Calculated properties

According to HISS, Ge on Si's site near the interface of HfO2/SiO2 on Si(001) (1.2 Å into the amorphous SiO2 from interface 2, the first interface of SiO2 with HfO2, at a site bonded to 4 O) (remark: one site in one model; includes a wider rearrangement of the stack; the same calculation in HSE06 missed its lab check) has an effective correlation energy U for defect charge q = -1 of -1.63 eV.
At the rev-vdW-DF2 level, Si in place of one Ni atom 4.3 Å below the Al-terminated NiAl(100) surface (remark: this method missed its lab check on pure metals; the clean slab may be magnetic) shows a reaction energy for substituting Si for Ni, consuming solid Si and forming ferromagnetic solid Ni of 2.23 eV.
According to r2SCAN molecular dynamics, the recoil ejection of O from the surface of bare IrO2(110) slab (PKA: outermost O with 2 O–Ir bonds to the surface, E_PKA = 5.914 eV, direction: outward normal, cell: 1.20 nm², temperature: 0 K, one trajectory) has an elevation of O relative to its starting height at an elapsed time of 6.71 fs of 0.53 Å, an elevation of O relative to its starting height at an elapsed time of 15.31 fs of 1.06 Å, an elevation of O relative to its starting height at an elapsed time of 27.45 fs of 1.58 Å, an elevation of O relative to its starting height at an elapsed time of 41.66 fs of 2.00 Å and an elevation of O relative to its starting height at an elapsed time of 65.66 fs of 2.54 Å.
According to r2SCAN+rVV10, the band of the antisymmetric N-H stretch of weakly hydrogen-bonded NH2 bonded to Hf and Si (one mode per cell) at the reacting site after the step N-H* + HfCl4 → N-HfCl3* + HCl on β-Si3N4(0001) with surface densities of 6.0 nm⁻² for NH2 and 6.0 nm⁻² for NH (1.5 nm² per periodic cell) (remark: not checked against measurements; the product may have lower forms) has an infrared band strength per cell for out-of-plane polarisation of 11 km/mol.